Simulation summary

According to r2SCAN, Sr-site Hf (Hf_{Sr}) (13-fold site) in tetragonal In2Sr4N (space group I41/amd, No. 141) (1 in 16) has a density of states within about 0.4 eV of the Fermi level of 0.322 states/eV per atom. According to BEEF-vdW, cubic FeMn7 (space group Fm-3m, No. 225) has a density of states within about 0.4 eV of the Fermi level of 1.523 states/eV per atom and a largest spin moment on one atom of 0.000 μB. At the PBEsol level, orthorhombic Hg4PbSe5 (space group Imm2, No. 44) (remark: without LO-TO splitting) shows a highest zone-center phonon of 171 cm⁻¹. At the r²SCAN+SOC level, S-site Sb (Sb_{S}) (next to 3 Cu and 1 Ge) in orthorhombic Cu2GeS3 (space group Imm2, No. 44) (1 in 15) shows a density of states within about 0.4 eV of the Fermi level of 0.202 states/eV per atom. According to vdW-DF3-opt2, the α-V2O5 (100) surface (3.5 Å film) (remark: doubtful: it includes the strain energy of another functional's geometry) has a surface energy of 0.52 J/m². According to LDA, the orthorhombic HgSe (100) surface (space group Pmmn, No. 59) (10.8 Å film) has an ionization energy of 5.68 eV. In experiments on HgSe (F-43m), the ionisation energy is 5.8 eV (photoelectric threshold). At the PBEsol level, the tetragonal Ni2CoV3 (101) surface (space group P4/mmm, No. 123) (9.8 Å film) shows a density of states within about 0.2 eV of the Fermi level of 1.271 states/eV per atom. At the HSE06 level, Co-site Ni (Ni_{Co}) (site 5 of 6) in trigonal Ag2Co3 (space group P3m1, No. 156) (16.7% Ni) shows a net spin moment of the cell of 11.03 μB and a largest spin moment on one atom of 2.235 μB. According to PBEsol, a neutral La vacancy (next to 1 Pt, 3 S and 2 Se) in La4PtSeS2 (space group P2/m) (32-atom cell) has a density of states within about 0.4 eV of the Fermi level of 0.647 states/eV per atom. According to PET-OMat-S (machine-learned potential), a neutral In vacancy defect (v_{In}) (site 2 of 2) in trigonal In2ScN3 (space group P3m1, No. 156) (24-atom cell, from the pure elements) has a formation energy of 5.79 eV. At the vdW-DF-C09 level, monoclinic MnLiNaI2Br2 (space group C2, No. 5) (remark: doubtful: it includes the strain energy of another functional's geometry) shows a formation energy of -1.32 eV per atom. According to N12-SX, the trigonal HgSbP (11-20) surface (space group P3m1, No. 156) (9.6 Å film) (remark: doubtful: this k-mesh is coarse for a metal) has an electron affinity of 3.86 eV. At the r2SCAN level, a neutral Ag-on-In antisite in Ca2AgIn (space group Fm-3m) (32-atom cell) shows a mean outward shift of the defect site's first shell of neighbours of -0.034 Å and a largest shift of a host atom of 0.051 Å. At the HSE06 level, the rhombohedral W6Ta (10-10) surface (space group R-3, No. 148) (10.3 Å film) (remark: doubtful: it includes the strain energy of another functional's geometry) shows a surface energy of 3.85 J/m². According to PET-OMAD-S (machine-learned potential), the tetragonal Zn4Sc5La (101) surface (space group P4/mmm, No. 123) (9.8 Å film) has a surface energy of 1.34 J/m². At the PBEsol level, the tetragonal CoIrTi6 (100) surface (space group I4/mmm, No. 139) (10.6 Å film) shows a density of states within about 0.2 eV of the Fermi level of 1.144 states/eV per atom and a largest spin moment on one atom of 0.000 μB. At the r²SCAN+SOC level, Ir-site Pt (Pt_{Ir}) in NiAs-type IrSb (1 in 24) shows a density of states within about 0.4 eV of the Fermi level of 0.477 states/eV per atom. At the r2SCAN level, the cubic GaRhSb (110) surface (space group F-43m, No. 216) (6.5 Å film) shows a surface energy of 0.93 J/m². At the PBEsol level, hexagonal InVTiC (space group P63mc, No. 186) shows a bulk modulus of 142 GPa. At the LDA level, NaLiAg4Cl6 (space group Cmmm) shows a hole mass (harmonic mean over directions) of 0.629 m_e. According to PBEsol, orthorhombic AlPd2Ni4Ti5 (space group Imm2, No. 44) has a formation energy of -0.48 eV per atom. According to HSE06, Sn-site Ga (Ga_{Sn}) in zinc-blende SiSn (1 in 16) (remark: doubtful: it includes the strain energy of another functional's geometry) has a substitution energy of 0.30 eV. According to HSE12s, a film, in (010) orientation, of Bi4In2Ba3 (about 7 Å thick (on the ordered crystal's own axes)) (remark: doubtful: this k-mesh is coarse for a metal) has an ionization energy of 3.48 eV. According to PET-MAD-S 1.6 (machine-learned potential), tetragonal Zn4CdS4Se (space group I-4m2, No. 119) has a shear modulus (Hill average) of 27.90 GPa, a Young's modulus (Hill average) of 73.69 GPa, an elastic constant C11 of 113.4 GPa, an elastic constant C12 of 33.22 GPa, an elastic constant C13 of 57.24 GPa and an elastic constant C33 of 94.59 GPa.